crystal  space group  system  functional  remark  result
TiTaIn2  P4/mmm  (110) surface, 4.1 Å film  DFT-PBEsol  -  γ_surf 1.45 J/m²
Co3Zn  P4/mmm  (110) surface, 7.1 Å film  SOGGA  -  work function φ 4.69 eV
tetragonal BaLa2ZnS5  I4/mcm, #140  Hf substitutional on La, site fraction 1/8  DFT (r2SCAN)  doubtful  substitution energy E_sub 3.45 eV
monoclinic Sc4SbS2  P2_1/m, #11  neutral Sc vacancy defect (4-fold site), 28-atom host supercell, chemical potentials taken from the elemental phases  DFT-PBEsol  doubtful: it relaxed to a cell whose proportions differ from the given one's by over 8%  defect formation energy 2.06 eV